Computed values

Q: What does r2SCAN give for Sc4Sn2N3 in P-3m1, #164?
A: The mean atomic volume is 15.2 Å3/atom.

Task: estimate the r2SCAN+rVV10 result for the (213) surface of Pt2CuAl in I4/mmm.
Answer: surface formation energy 2.25 J m⁻²

Task: estimate the r2SCAN+rVV10 result for CsY18N18 in Cmmm, #65 (spin-restricted).
Answer: enthalpy of formation -1.89 eV per atom

Task: estimate the HSE06 result for barium sulphide in P63/mmc, #194.
Answer: calculated E_g 3.07 eV
As measured, BaS (Fm-3m) has a band gap of 4.0 eV.

Task: estimate the HSE06 result for Ca2CO4 in Pnma, #62.
Answer: calculated E_g 7.17 eV

Q: What does r2SCAN give for Fe2PtGa in F-43m?
A: The mean atomic volume is 13.3 Å3/atom.

Task: estimate the r2SCAN result for the (211) facet of Co3Si7 in Im-3m, #229 (spin-restricted).
Answer: surface formation energy 1.52 J m⁻²

Task: estimate the r2SCAN result for the (100) facet of Mo3Ge2Si4 in Fmmm, #69.
Answer: workfunction 4.15 eV

Task: estimate the r2SCAN+rVV10 result for the (012) facet of uzonite (tetraarsenic pentasulfide).
Answer: surface formation energy 0.19 J m⁻²

Q: What does r2SCAN give for the (01-12) facet of Pb2AlNbO6 in Fm-3m, #225?
A: The surface formation energy is 0.92 J m⁻².

Q: What does r2SCAN give for the (0001) facet of Ta4Ga2C3 in P-3m1, #164?
A: The workfunction is 4.49 eV.

Q: What does r2SCAN give for CdPdIn2Te4 in I-42m, #121?
A: The bulk modulus B_0 is 44 GPa.

Task: estimate the r2SCAN result for Ti2InN in P-3m1, #164 (remark: the magnetic order is undecided).
Answer: magnetic moment 0.00 μ_B/atom

Task: estimate the r2SCAN+U result for manganic phosphate in C2/c, #15.
Answer: mean atomic volume 11.0 Å3/atom

Task: estimate the r2SCAN result for Sc4Ti15WN20 in P4/m, #83.
Answer: enthalpy of formation -1.88 eV per atom

Task: estimate the r2SCAN result for La3PrSi4O5N6 in P213, #198.
Answer: mean atomic volume 14.3 Å3/atom

Task: estimate the r2SCAN result for La2YTa3O12 in C2/c, #15.
Answer: volumetric mass density 7.63 g/cc and E_coh per atom 7.41 eV per atom

Task: estimate the r2SCAN result for Ti3CN in P3112, #151.
Answer: decomposition energy (negative if stable) 39 meV per atom and electronic DOS g(E_F) 0.49 per eV per atom

Task: estimate the r2SCAN result for the (001) surface of Nb10ZnAl4 in I4/m.
Answer: surface formation energy 2.13 J m⁻²

Q: What does PBEsol give for the (001) surface of BaLaPd4GeSi3 in P4/nmm (another cut)?
A: The surface formation energy is 0.87 J m⁻².

Task: estimate the HSE06 result for CaZn3O4 in Pmn21, #31.
Answer: enthalpy of formation -1.87 eV per atom

Task: estimate the r2SCAN result for the (118) facet of Ti3AlGeSi4 in I41/amd, #141.
Answer: surface formation energy 1.68 J m⁻²

Task: estimate the HSE06 result for AlPoAt in Pnma, #62.
Answer: calculated minimum direct energy gap 2.06 eV

Q: What does r2SCAN give for VMoC2 in P63/mmc, #194?
A: The shear elastic modulus is 229 GPa and the Young's modulus is 554 GPa.